Calculated properties

PbZnSiS4 in R3m (at 4.5 GPa) was studied in PBE+D3(BJ), where its cell volume per atom equals 20 Å^3/atom.